Ca3Ga (Fm-3m), at 4 GPa / DFT (PBEsol) / volume: 26 Å³/atom